With ωB97X-D3(BJ), we obtain for gaseous Ni(OAc) (name: (acetato)nickel) a Hirshfeld charge on the Ni atom of 0.33 e, a Hirshfeld charge on the acetato ligand of -0.33 e, a Hirshfeld spin population on the Ni atom of 0.93 and a Hirshfeld spin population on the acetato ligand of 0.07.
With ωB97X-D3(BJ), we obtain for gaseous NiCl⁻ (triplet, anion of: nickel monochloride) (remark: a ground state's spin is unsure) a Hirshfeld charge on the Ni atom of -0.48 e, a Hirshfeld charge on the Cl atom of -0.52 e, a Hirshfeld spin population on the Ni atom of 1.93 and a Hirshfeld spin population on the Cl atom of 0.07.
With ωB97X-D3(BJ), we obtain for gaseous NiH⁺ (triplet, cation of: nickel monohydride) a Hirshfeld charge on the Ni atom of 0.96 e, a Hirshfeld charge on the H atom of 0.04 e, a Hirshfeld spin population on the Ni atom of 1.85 and a Hirshfeld spin population on the H atom of 0.15.
Calculations on gaseous NiHF⁺ (doublet, rearranged, cation of: fluorohydridonickel) with ωB97X-D3(BJ) yield a Hirshfeld charge on the Ni atom of 0.75 e, a Hirshfeld charge on the H atom of 0.30 e, a Hirshfeld charge on the F atom of -0.05 e, a Hirshfeld spin population on the Ni atom of 0.99, a Hirshfeld spin population on the H atom of 0.00 and a Hirshfeld spin population on the F atom of 0.01.
Calculations on gaseous NiCl2(SMe2) (name: dichloro(dimethyl sulfide)nickel) with ωB97X-D3(BJ) yield a Hirshfeld charge on the Ni atom of 0.29 e, a Hirshfeld charge on each Cl atom of -0.29 e, a Hirshfeld charge on the dimethyl sulfide ligand of 0.29 e, a Hirshfeld spin population on the Ni atom of 1.64, a Hirshfeld spin population on each Cl atom of 0.12 and a Hirshfeld spin population on the dimethyl sulfide ligand of 0.12.
Calculations on gaseous Ni(OMe)2⁻ (doublet, anion of: dimethoxonickel) with ωB97X-D3(BJ) yield a Hirshfeld charge on the Ni atom of -0.01 e, a Hirshfeld charge on each methoxo ligand of -0.49 e, a Hirshfeld spin population on the Ni atom of 0.92 and a Hirshfeld spin population on each methoxo ligand of 0.04.
Calculations on gaseous Ni(dmamp)2⁺ (doublet, cation of: bis(1-dimethylamino-2-methyl-2-propoxo)nickel) with ωB97X-D3(BJ) yield a Hirshfeld charge on the Ni atom of 0.36 e, a Hirshfeld charge on each 1-dimethylamino-2-methyl-2-propoxo ligand of 0.32 e, a Hirshfeld spin population on the Ni atom of 0.69 and a Hirshfeld spin population on each 1-dimethylamino-2-methyl-2-propoxo ligand of 0.16.
Calculations on gaseous NiCl2(SMe2)⁻ (doublet, anion of: dichloro(dimethyl sulfide)nickel) with ωB97X-D3(BJ) yield a Hirshfeld charge on the Ni atom of -0.09 e, a Hirshfeld charge on each Cl atom of -0.48 e, a Hirshfeld charge on the dimethyl sulfide ligand of 0.06 e, a Hirshfeld spin population on the Ni atom of 0.92, a Hirshfeld spin population on each Cl atom of 0.02 and a Hirshfeld spin population on the dimethyl sulfide ligand of 0.03.
Calculations on gaseous NiCpH (name: (cyclopentadienyl)hydridonickel) with ωB97X-D3(BJ) yield a Hirshfeld charge on the Ni atom of 0.24 e, a Hirshfeld charge on the cyclopentadienyl ligand of -0.07 e, a Hirshfeld charge on the lone H on the central Ni of -0.16 e, a Hirshfeld spin population on the Ni atom of 1.63, a Hirshfeld spin population on the cyclopentadienyl ligand of 0.32 and a Hirshfeld spin population on the lone H on the central Ni of 0.05.
With ωB97X-D3(BJ), we obtain for gaseous NiOBr⁺ (triplet, rearranged, cation of: bromooxonickel) a Hirshfeld charge on the Ni atom of 0.75 e, a Hirshfeld charge on the O atom of -0.13 e, a Hirshfeld charge on the Br atom of 0.38 e, a Hirshfeld spin population on the Ni atom of 1.20, a Hirshfeld spin population on the O atom of 0.50 and a Hirshfeld spin population on the Br atom of 0.30.
Calculations on gaseous Ni(C2H4)⁻ (doublet, anion of: (ethylene)nickel) with ωB97X-D3(BJ) (remark: more diffuse functions might bind the anion more) yield a Hirshfeld charge on the Ni atom of -0.55 e, a Hirshfeld charge on the ethylene ligand of -0.45 e, a Hirshfeld spin population on the Ni atom of 0.93 and a Hirshfeld spin population on the ethylene ligand of 0.07.
Calculations on gaseous Ni(CNMe)⁻ (doublet, anion of: (methyl isocyanide)nickel) with ωB97X-D3(BJ) yield a Hirshfeld charge on the Ni atom of -0.59 e, a Hirshfeld charge on the methyl isocyanide ligand of -0.41 e, a Hirshfeld spin population on the Ni atom of 1.48 and a Hirshfeld spin population on the methyl isocyanide ligand of -0.48.
Calculations on gaseous Ni(MeCp)(OH) (name: hydroxo(methylcyclopentadienyl)nickel) with ωB97X-D3(BJ) yield a Hirshfeld charge on the Ni atom of 0.30 e, a Hirshfeld charge on the methylcyclopentadienyl ligand of -0.03 e, a Hirshfeld charge on the hydroxo ligand of -0.27 e, a Hirshfeld spin population on the Ni atom of 1.48, a Hirshfeld spin population on the methylcyclopentadienyl ligand of 0.32 and a Hirshfeld spin population on the hydroxo ligand of 0.20.
With ωB97X-D3(BJ), we obtain for gaseous Ni(CO)3(NCMe) (name: (acetonitrile)tricarbonylnickel) a Hirshfeld charge on the Ni atom of -0.07 e, a Hirshfeld charge on each carbonyl ligand of -0.03 e and a Hirshfeld charge on the acetonitrile ligand of 0.18 e.
With ωB97X-D3(BJ), we obtain for gaseous Ni(MeCp)(allyl) (name: (allyl)(methylcyclopentadienyl)nickel) a Hirshfeld charge on the Ni atom of 0.10 e, a Hirshfeld charge on the methylcyclopentadienyl ligand of -0.07 e and a Hirshfeld charge on the allyl ligand of -0.03 e.
Calculations on gaseous NiH2 (name: nickel dihydride) with ωB97X-D3(BJ) (remark: a ground state's spin is unsure) yield a Hirshfeld charge on the Ni atom of 0.28 e, a Hirshfeld charge on each H atom of -0.14 e, a Hirshfeld spin population on the Ni atom of 1.77 and a Hirshfeld spin population on each H atom of 0.12.